With MACE-MPA-0 (machine-learned potential), we obtain for trigonal Nb2C in P-3m1, no. 164 ((11-20) biaxial strain, ε = +1%) a volume of 14 Å^3/atom.